compound & space group & theory & result \\
\hline
Ca$_7$Rh$_2$Au$_2$ & Imm2, #44 & r2SCAN & ε$_2$^inter(0.5 eV) 64; ε$_2$^inter(0.75 eV) 41; ε$_2$^inter(1 eV) 31; ε$_2$^inter(1.25 eV) 24; ε$_2$^inter(1.5 eV) 22; ε$_2$^inter(2 eV) 14 \\
Rh$_2$WO$_6$ & P4$_2$/mnm, #136 & r2SCAN & ε$_2$^inter(0.5 eV) 0.32; ε$_2$^inter(0.75 eV) 0.28; ε$_2$^inter(1 eV) 0.28; ε$_2$^inter(1.25 eV) 1.2; ε$_2$^inter(1.5 eV) 3.8; ε$_2$^inter(2 eV) 9.4 \\
La$_4$Rh$_7$Bi$_6$ & Im$\bar{3}$m, #229 & r2SCAN & ε$_2$^inter(3 eV) 12; ε$_2$^inter(5 eV) 11 \\
EuPt2Si2 & I4/mmm & r2SCAN & ε$_2$^inter(3 eV) 7.1; ε$_2$^inter(5 eV) 6.6 \\
CaNi5 & P6/mmm & r2SCAN & ε$_2$^inter(0.5 eV) 53; ε$_2$^inter(0.75 eV) 40; ε$_2$^inter(1 eV) 42; ε$_2$^inter(1.25 eV) 28; ε$_2$^inter(1.5 eV) 26; ε$_2$^inter(2 eV) 19 \\
HfPt$_2$Zn$_3$ & P6/mmm, #191 & r2SCAN & ε$_2$^inter(3 eV) 9.9; ε$_2$^inter(5 eV) 8.4 \\
CaNiIn$_2$ & Cmcm, #63 & r2SCAN & ε$_2$^inter(3 eV) 14; ε$_2$^inter(5 eV) 6.1 \\
Mo$_{12}$PtSi$_3$ & Pmmm, #47 & r2SCAN & ε$_2$^inter(3 eV) 24; ε$_2$^inter(5 eV) 13 \\
L12 ScRh$_3$ & - & r2SCAN & ε$_2$^inter(0.5 eV) 23; ε$_2$^inter(0.75 eV) 45; ε$_2$^inter(1 eV) 79; ε$_2$^inter(1.25 eV) 79; ε$_2$^inter(1.5 eV) 62; ε$_2$^inter(2 eV) 21 \\
Sc$_5$GeBi$_4$ & I4/m, #87 & r2SCAN+rVV10 & ε$_2$^inter(3 eV) 14; ε$_2$^inter(5 eV) 8.4 \\
CrFeNi$_2$ & P4/mmm, #123 & r2SCAN & ε$_2$^inter(3 eV) 19; ε$_2$^inter(5 eV) 5.6 \\
La3Cu4 & Cmcm & r2SCAN & ε$_2$^inter(3 eV) 9.3; ε$_2$^inter(5 eV) 6.0 \\
ScZr$_2$Ti$_3$N$_6$ & C2/m, #12 & r2SCAN & ε$_2$^inter(3 eV) 2.2; ε$_2$^inter(5 eV) 6.7 \\
Ti2MnPtSb2 & R3m & r2SCAN & ε$_2$^inter(3 eV) 16; ε$_2$^inter(5 eV) 10 \\
CaYPd$_4$Sn$_2$ & P$\bar{6}$m2, #187 & r2SCAN & ε$_2$^inter(0.5 eV) 31; ε$_2$^inter(0.75 eV) 23; ε$_2$^inter(1 eV) 13; ε$_2$^inter(1.25 eV) 9.1; ε$_2$^inter(1.5 eV) 7.9; ε$_2$^inter(2 eV) 7.4 \\
Ag$_5$Zn$_4$Ga & P4/mmm, #123 & r2SCAN & ε$_2$^inter(0.5 eV) 66; ε$_2$^inter(0.75 eV) 33; ε$_2$^inter(1 eV) 16; ε$_2$^inter(1.25 eV) 12; ε$_2$^inter(1.5 eV) 12; ε$_2$^inter(2 eV) 13 \\